Calculated properties

r2SCAN+rVV10 predicts that trigonal WMoTe3Se (P3m1, No. 156) has an electron effective mass of 0.46 m0.
r2SCAN+rVV10 predicts that monoclinic C19H16O (Cc, No. 9) has an electron effective mass of 2.10 m0.
r2SCAN meta-GGA gives tetragonal CaBiO2At (I4mm, No. 107) an electron effective mass of 0.33 m0.
r2SCAN+U predicts that orthorhombic CoTe2O5 (Pbcn, No. 60) has an electron effective mass of 1.10 m0.
r2SCAN+U predicts that tetragonal platinum chromium tantalum oxide PtCrTaO6 (P42nm, No. 102) has an electron effective mass of 0.95 m0.
r2SCAN+rVV10 predicts that trigonal C4H12Cl9NW3 (P-3m1, No. 164) has an electron effective mass of 4.60 m0.
r2SCAN+rVV10 predicts that cubic PdP4F12 (I-43m, No. 217) has an electron effective mass of 4.20 m0.
r2SCAN meta-GGA gives monoclinic rubidium lithium selenide RbLi3Se2 (C2/m, No. 12) an electron effective mass of 0.32 m0.
r2SCAN meta-GGA gives Ca2(CO3)F2 (Pbcn) an electron effective mass of 4.10 m0.
r2SCAN+rVV10 gives CdS (Pm-3n) an electron effective mass of 0.20 m0. In the lab, CdS (phase not stated) shows an electron mass of 0.2 m_e (isotropic).
r2SCAN meta-GGA gives tetragonal YCuOS (P4/nmm, No. 129) an electron effective mass of 0.40 m0.
r2SCAN+rVV10 gives trigonal CrSeS (P-3m1, No. 164) an electron effective mass of 2.00 m0.